Simulation summary

[DFT (r2SCAN)] SnGa2MgO6 (space group #33): atomic volume = 11.1 Å³/atom
[r2SCAN0] SiO2 (space group #205): heat of formation = -3.06 eV/atom; vs observed: SiO2 (alpha, P3121): formation enthalpy -910.94 kJ/mol (298 K)
[r2SCAN+rVV10] ZnNiAsBr (space group #166): heat of formation = -0.48 eV/atom
[DFT (r2SCAN)] RhGaF6 (space group #113): heat of formation = -2.32 eV/atom
[DFT (r2SCAN)] La3Rh2Sb3 (space group R-3m) (remark: the magnetic order is undecided): net magnetization = 0.04 Bohr magnetons per atom
[DFT (r2SCAN)] PtSi2O6 (space group P-1): net magnetization = 0.00 Bohr magnetons per atom
[r2SCAN+rVV10] SnZnS (space group #25), NSP calculation: heat of formation = -0.52 eV/atom
[DFT (r2SCAN)] Al4CoFe3 (space group #139): net magnetization = 0.12 Bohr magnetons per atom
[DFT (r2SCAN)] Bi2HgO6 (space group P42/mnm): net magnetization = 0.00 Bohr magnetons per atom
[r2SCAN+rVV10] Ga2SbAs(110) surface (space group #33): surface energy per unit area = 0.67 J/m2
[DFT (r2SCAN)] TiGe5 (space group #51): crystallographic density D_x = 5.56 g/cm³, energy relative to the most stable decomposition products = 84 meV/atom, cohesive energy (E_coh) = 4.15 eV/atom, DOS(E_F) = 0.22 per eV per atom
[DFT (r2SCAN)] Co4Mn2GeAs(112) surface (space group #123): surface energy per unit area = 1.85 J/m2